Simulation summary

With HSE06 hybrid DFT, we obtain for a Mn(Al) center in wurtzite AlN [P63mc] (charge +2, spin 1, about C3v symmetry, nucleus: Mn with 4 N at 1.80 to 1.81 Å, part of the defect and with the most spin) (remark: not checked against measurements) an e²Qq/h (⁵⁵Mn) of 2.37 MHz and a η of 0.00.
Calculations on Ca on Ga's site next to Mn on Ga's site in wurtzite GaN [P63mc] (charge -1, spin 2, about Cs symmetry, nucleus: Mn with 4 N at 1.87 to 2.04 Å, part of the defect and with the most spin) with PBEsol on HSE06 geometries (remark: not checked against measurements) yield an e²Qq/h (⁵⁵Mn) of 27.6 MHz.
With r²SCAN on HSE06 geometries, we obtain for a Mn(Ti) center in anatase TiO2 (charge +1, spin 2, about Cs symmetry, nucleus: Mn with 6 O at 1.84 to 1.94 Å, part of the defect and with the most spin) (remark: not checked against measurements; a lower, rearranged state exists; a state with opposed spins is lower; the ground state is unsure) an e²Qq/h (⁵⁵Mn) of 7.34 MHz.
With DD-PBE0 on HSE06 geometries, we obtain for Ga on Si's site next to interstitial Mn in diamond cubic Si [Fd-3m] (charge 0, spin 2, about Cs symmetry, nucleus: Mn with 9 Si at 2.45 to 2.80 Å and 1 Ga at 2.49 Å, part of the defect and with the most spin) (remark: not checked against measurements) an e²Qq/h (⁵⁵Mn) of -31.6 MHz.